First-principles data

## TeS2 [C2]
r²SCAN+rVV10 results
gap slope with pressure: -166 meV/GPa
theoretical gap slope with log volume: 2.31 eV
theoretical least direct gap slope with log volume: 2.82 eV
hydrostatic bulk modulus: 13.9 GPa

## CrP2O6 [C2/c]
r²SCAN+U results
gap slope with pressure: -13.4 meV/GPa
theoretical gap slope with log volume: 0.99 eV
theoretical least direct gap slope with log volume: 1.00 eV
log moment slope with log volume: 0.07
hydrostatic bulk modulus: 73.6 GPa

## Sr2Zn2As3 [C2/m]
DFT-r2SCAN results
gap slope with pressure: 17.4 meV/GPa
theoretical gap slope with log volume: -0.95 eV
theoretical least direct gap slope with log volume: -0.88 eV
hydrostatic bulk modulus: 54.5 GPa

## YBiOS2 [P4/nmm]
r²SCAN+rVV10 results
gap slope with pressure: -34.7 meV/GPa
theoretical gap slope with log volume: 2.38 eV
theoretical least direct gap slope with log volume: 2.42 eV
hydrostatic bulk modulus: 68.5 GPa

## BaLaCrO4 [I4mm]
r²SCAN+U results
gap slope with pressure: -33.3 meV/GPa
theoretical gap slope with log volume: 4.79 eV
theoretical least direct gap slope with log volume: 3.81 eV
log moment slope with log volume: 0.24
hydrostatic bulk modulus: 144 GPa

## CH3O4PZn [R-3]
r²SCAN+rVV10 results
gap slope with pressure: 79.0 meV/GPa
theoretical gap slope with log volume: -3.29 eV
theoretical least direct gap slope with log volume: -3.26 eV
hydrostatic bulk modulus: 41.7 GPa

## CrSbO4 [I-4m2]
r²SCAN+U results
gap slope with pressure: 9.7 meV/GPa
theoretical gap slope with log volume: -1.57 eV
theoretical least direct gap slope with log volume: -4.91 eV
log moment slope with log volume: 0.14
hydrostatic bulk modulus: 162 GPa

## Ba2PO3N [Pnma]
DFT-r2SCAN results
gap slope with pressure: 31.8 meV/GPa
theoretical gap slope with log volume: -2.52 eV
theoretical least direct gap slope with log volume: -2.52 eV
hydrostatic bulk modulus: 79.2 GPa